| Formula | Symmetry | System | Functional | Remark | Computed band-gap energy [eV] | experimental value |
|---|---|---|---|---|---|---|
| Cd2Hg2ZnTe5 | I-4m2 | (100) surface, 9.1 Å film | HSE06 | - | 1.61 | - |
| Au8Ag3In2(110) | Cmmm | 21.0 Å thick | HSE06 | - | 0.00 | - |
| HfOsAs(10-10) | P-62m | 5.6 Å thick | r2SCAN | - | 0.00 | bulk HfOsAs (C22 (Fe2P type), P-62m): band gap 0 eV (a metal, no gap) |
| NiAuZn3(010) | P21/m | 3.7 Å thick | HSE06 | - | 0.00 | - |
| Zn3SSe2(010) | Cc | 5.9 Å thick | r2SCAN | - | 2.52 | - |
| Li4SrBi2 | R-3m | (11-20) surface, 7.2 Å film | HSE12+SOC | - | 0.67 | - |
| FeCo3Pd3(010) | Imm2 | 3.5 Å thick | HSE06 | - | 0.00 | - |
| LiPoO2Br(001) | P21/m | 21.5 Å thick | PBEsol | - | 1.79 | - |
| Ga2Al3O8 | C2/m | - | HSE06 | - | 0.00 | - |
| Ni4ZnO5(100) | C2/m | 12.8 Å thick | HSE06 | not the ground state; doubtful | 0.95 | - |
| antifluorite K2IrBr6 | - | - | HSE06 | - | 0.00 | - |
| WMoCr(100) | P4/nmm | 4.6 Å thick | PBEsol | - | 0.00 | - |